## Tl6OSe2 (C2/m)
r2SCAN+rVV10 results
mean Bader charge (Tl): 0.48 e
mean Bader charge (O): -1.17 e
mean Bader charge (Se): -0.86 e

## triclinic C$_{12}$H$_{16}$FeN$_{6}$O$_{2}$S$_{2}$ (P$\bar{1}$)
r2SCAN+rVV10 results
mean Bader charge (Fe): 1.42 e
mean Bader charge (C): 0.44 e
mean Bader charge (O): -1.21 e
mean Bader charge (N): -1.33 e
mean Bader charge (H): 0.21 e
mean Bader charge (S): 0.13 e

## cubic RhInSb (F$\bar{4}$3m)
r2SCAN meta-GGA results
mean Bader charge (Rh): -0.82 e
mean Bader charge (In): 0.68 e
mean Bader charge (Sb): 0.15 e

## tetragonal RhPt$_{6}$Zn (P4/mmm)
r2SCAN meta-GGA results
mean Bader charge (Rh): 0.34 e
mean Bader charge (Pt): -0.19 e
mean Bader charge (Zn): 0.80 e

## ScZr3Ir2 (Pmc21)
r2SCAN meta-GGA results
mean Bader charge (Sc): 1.52 e
mean Bader charge (Zr): 1.44 e
mean Bader charge (Ir): -2.92 e

## trigonal BaCaPd$_{2}$As$_{2}$ (P$\bar{3}$m1)
r2SCAN meta-GGA results
mean Bader charge (Ba): 1.31 e
mean Bader charge (Ca): 1.46 e
mean Bader charge (Pd): -0.58 e
mean Bader charge (As): -0.81 e

## tetragonal Sr$_{2}$FeSbO$_{6}$ (I4/m)
r2SCAN+U results
mean Bader charge (Sr): 1.63 e
mean Bader charge (Fe): 1.97 e
mean Bader charge (Sb): 3.05 e
mean Bader charge (O): -1.38 e

## tetragonal La$_{8}$RhGe$_{5}$ (I$\bar{4}$)
r2SCAN meta-GGA results
mean Bader charge (La): 1.38 e
mean Bader charge (Rh): -1.78 e
mean Bader charge (Ge): -1.85 e

## Ca2Pd3PtSi4 (P-4m2)
r2SCAN meta-GGA results
mean Bader charge (Ca): 1.42 e
mean Bader charge (Pd): -1.07 e
mean Bader charge (Pt): -1.43 e
mean Bader charge (Si): 0.45 e

## NiPdAs (Pnma)
r2SCAN meta-GGA results
mean Bader charge (Ni): 0.13 e
mean Bader charge (Pd): -0.10 e
mean Bader charge (As): -0.03 e

## Hg2P3Br (Pbcn)
r2SCAN meta-GGA results
mean Bader charge (Hg): 0.37 e
mean Bader charge (P): -0.05 e
mean Bader charge (Br): -0.60 e

## SrRhTeO6 (P312)
r2SCAN meta-GGA results
mean Bader charge (Sr): 1.72 e
mean Bader charge (Rh): 1.66 e
mean Bader charge (Te): 3.35 e
mean Bader charge (O): -1.12 e

## Na6Ca3U2O12 (C2)
r2SCAN meta-GGA results
mean Bader charge (Na): 0.87 e
mean Bader charge (Ca): 1.55 e
mean Bader charge (U): 2.89 e
mean Bader charge (O): -1.30 e

## monoclinic K$_{3}$TlU$_{2}$Se$_{6}$ (C2/m)
r2SCAN+rVV10 results
mean Bader charge (K): 0.80 e
mean Bader charge (Tl): 0.50 e
mean Bader charge (U): 1.97 e
mean Bader charge (Se): -1.14 e

## monoclinic CsHgF$_{4}$ (C2/c)
r2SCAN meta-GGA results
mean Bader charge (Cs): 0.94 e
mean Bader charge (Hg): 1.60 e
mean Bader charge (F): -0.63 e

## hexagonal Hf$_{5}$FeSn$_{3}$ (P6$_{3}$/mcm)
r2SCAN meta-GGA results
mean Bader charge (Hf): 1.13 e
mean Bader charge (Fe): -1.17 e
mean Bader charge (Sn): -1.49 e

## monoclinic Bi$_{5}$TiNbWO$_{15}$ (C2)
r2SCAN meta-GGA results
mean Bader charge (Bi): 2.00 e
mean Bader charge (Ti): 2.32 e
mean Bader charge (Nb): 2.83 e
mean Bader charge (W): 3.12 e
mean Bader charge (O): -1.22 e

## monoclinic Rb$_{3}$Sc$_{2}$CrTe$_{6}$ (C2/m)
r2SCAN+rVV10 results
mean Bader charge (Rb): 0.76 e
mean Bader charge (Sc): 1.72 e
mean Bader charge (Cr): 1.09 e
mean Bader charge (Te): -1.13 e

## Zr$_{3}$InC$_{2}$ MAX phase
r2SCAN meta-GGA results
mean Bader charge (Zr): 1.74 e
mean Bader charge (In): -0.95 e
mean Bader charge (C): -2.14 e

## monoclinic SrAu$_{6}$In$_{2}$Al$_{2}$ (C2/m)
r2SCAN meta-GGA results
mean Bader charge (Sr): 1.46 e
mean Bader charge (Au): -1.01 e
mean Bader charge (In): 0.57 e
mean Bader charge (Al): 1.74 e

## cubic Ba$_{2}$PdPtZn$_{6}$ (Fm$\bar{3}$m)
r2SCAN meta-GGA results
mean Bader charge (Ba): 1.24 e
mean Bader charge (Pd): -1.08 e
mean Bader charge (Pt): -1.45 e
mean Bader charge (Zn): 0.01 e

## orthorhombic UVN$_{2}$ (Pnma)
r2SCAN meta-GGA results
mean Bader charge (U): 1.97 e
mean Bader charge (V): 1.38 e
mean Bader charge (N): -1.68 e

## orthorhombic Ti$_{3}$GaB$_{4}$ (Pmmm)
r2SCAN meta-GGA results
mean Bader charge (Ti): 1.41 e
mean Bader charge (Ga): -0.59 e
mean Bader charge (B): -0.91 e

## orthorhombic Sr$_{2}$CuIn$_{3}$ (Fmmm)
r2SCAN meta-GGA results
mean Bader charge (Sr): 1.35 e
mean Bader charge (Cu): -0.60 e
mean Bader charge (In): -0.70 e